First-principles data

PBEsol ΔSCF on r2SCAN+rVV10 geometries run on adsorbate-free Pt(111), surface Pt atom (bonded to 9 Pt, and to Hf of the adsorbate; 0.1 Å above the adsorbate-free surface's top heavy atom; one of 2 alike) beside the adsorbed product of the step Hf(NMe2)4 → Hf(NMe2)3* + NMe2*, coverage 0.94 × 10¹⁴ cm⁻² (remark: its lab check passed, but had no case like this; the program warned about the relaxation's electronic state; the product may have lower forms) finished: core-level Pt 4f7/2 binding energy (from the Fermi level, calibrated to one measured line) = 70.95 eV, core-level Pt 4f7/2 binding-energy shift (relative to the substrate's own line) = -0.12 eV